Computed values

Task: estimate the constrained RPA (on r²SCAN's bands without spin) result for BaFeTeO6 (C2) (bands: r2scan).
Answer: cRPA Hubbard U for the frontier d bands 3.2 eV, cRPA Hund's coupling J for the frontier d bands 0.37 eV, correlation strength U/W of the frontier d bands from constrained RPA 1.17 and energy needed to transfer an electron from one ion to another, normalized by its orbitals' broadening from hopping 4.19

Q: What does constrained RPA (on PBEsol's bands without spin) give for orthorhombic lanthanum cobaltite (LaCoO3) (#62)?
A: The cRPA Hubbard U for the frontier d bands is 3.3 eV, the cRPA Hund's coupling J for the frontier d bands is 0.44 eV, the correlation strength U/W of the frontier d bands from constrained RPA is 0.78 and the energy needed to transfer an electron from one ion to another, normalized by its orbitals' broadening from hopping is 1.37.

Task: estimate the constrained RPA (on PBEsol's bands without spin) result for Cu2OF2 (Fddd).
Answer: cRPA Hubbard U for the frontier d bands 3.3 eV, correlation strength U/W of the frontier d bands from constrained RPA 2.16 and energy needed to transfer an electron from one ion to another, normalized by its orbitals' broadening from hopping 2.46

Task: estimate the constrained RPA (on PBEsol's bands without spin) result for K2CuF4 (Cmce).
Answer: cRPA Hubbard U for the frontier d bands 2.8 eV, correlation strength U/W of the frontier d bands from constrained RPA 5.76 and energy needed to transfer an electron from one ion to another, normalized by its orbitals' broadening from hopping 6.16

Q: What does constrained RPA (on r²SCAN's bands without spin) give for scheelite-type terbium chromate(V) (bands: r2scan)?
A: The cRPA Hubbard U for the frontier d bands is 3.2 eV, the cRPA Hund's coupling J for the frontier d bands is 0.39 eV, the correlation strength U/W of the frontier d bands from constrained RPA is 3.71 and the energy needed to transfer an electron from one ion to another, normalized by its orbitals' broadening from hopping is 3.32.

Task: estimate the constrained RPA (on PBEsol's bands without spin) result for orthorhombic copper(II) fluoride (CuF2) (#61).
Answer: cRPA Hubbard U for the frontier d bands 2.0 eV, correlation strength U/W of the frontier d bands from constrained RPA 1.62 and energy needed to transfer an electron from one ion to another, normalized by its orbitals' broadening from hopping 1.77

Q: What does constrained RPA (on PBEsol's bands without spin) give for monoclinic CdPdF4 (#14)?
A: The cRPA Hubbard U for the frontier d bands is 3.3 eV, the cRPA Hund's coupling J for the frontier d bands is 0.39 eV, the correlation strength U/W of the frontier d bands from constrained RPA is 3.14 and the energy needed to transfer an electron from one ion to another, normalized by its orbitals' broadening from hopping is 3.38.

Q: What does constrained RPA (on r²SCAN's bands without spin) give for orthorhombic lithium manganate(V) (Li3MnO4) (#31) (bands: r2scan)?
A: The cRPA Hubbard U for the frontier d bands is 4.4 eV, the cRPA Hund's coupling J for the frontier d bands is 0.40 eV, the correlation strength U/W of the frontier d bands from constrained RPA is 12.64 and the energy needed to transfer an electron from one ion to another, normalized by its orbitals' broadening from hopping is 14.61.

Q: What does constrained RPA (on r²SCAN's bands without spin) give for CoThBr6 (R3) (bands: r2scan)?
A: The cRPA Hubbard U for the frontier d bands is 4.1 eV, the cRPA Hund's coupling J for the frontier d bands is 0.50 eV, the correlation strength U/W of the frontier d bands from constrained RPA is 2.67 and the energy needed to transfer an electron from one ion to another, normalized by its orbitals' broadening from hopping is 20.76.

Q: What does constrained RPA (on r²SCAN's bands without spin) give for K2NbI4F2 (I4/mmm) (bands: r2scan)?
A: The cRPA Hubbard U for the frontier d bands is 3.2 eV, the correlation strength U/W of the frontier d bands from constrained RPA is 6.39 and the energy needed to transfer an electron from one ion to another, normalized by its orbitals' broadening from hopping is 6.42.

Task: estimate the constrained RPA (on PBEsol's bands without spin) result for trigonal KMnSbCl6 (#149).
Answer: cRPA Hubbard U for the frontier d bands 4.2 eV, cRPA Hund's coupling J for the frontier d bands 0.47 eV, correlation strength U/W of the frontier d bands from constrained RPA 5.03 and energy needed to transfer an electron from one ion to another, normalized by its orbitals' broadening from hopping 25.78

Q: What does constrained RPA (on r²SCAN's bands without spin) give for tetragonal Cs4Rb3Fe2F11 (#139) (bands: r2scan)?
A: The cRPA Hubbard U for the frontier d bands is 8.0 eV, the cRPA Hund's coupling J for the frontier d bands is 0.63 eV and the correlation strength U/W of the frontier d bands from constrained RPA is 2.30.

Q: What does constrained RPA (on r²SCAN's bands without spin) give for triclinic titanium trichloride (TiCl3) (#2) (bands: r2scan)?
A: The cRPA Hubbard U for the frontier d bands is 4.2 eV, the cRPA Hund's coupling J for the frontier d bands is 0.42 eV, the correlation strength U/W of the frontier d bands from constrained RPA is 4.74 and the energy needed to transfer an electron from one ion to another, normalized by its orbitals' broadening from hopping is 3.23.

Task: estimate the constrained RPA (on r²SCAN's bands without spin) result for rock salt nickel oxide (bands: r2scan).
Answer: cRPA Hubbard U for the frontier d bands 6.5 eV, cRPA Hund's coupling J for the frontier d bands 0.65 eV, correlation strength U/W of the frontier d bands from constrained RPA 1.47 and energy needed to transfer an electron from one ion to another, normalized by its orbitals' broadening from hopping 3.14

Task: estimate the constrained RPA (on PBEsol's bands without spin) result for monoclinic Li2AlCrO4 (#13).
Answer: cRPA Hubbard U for the frontier d bands 4.3 eV, cRPA Hund's coupling J for the frontier d bands 0.47 eV, correlation strength U/W of the frontier d bands from constrained RPA 3.72 and energy needed to transfer an electron from one ion to another, normalized by its orbitals' broadening from hopping 3.81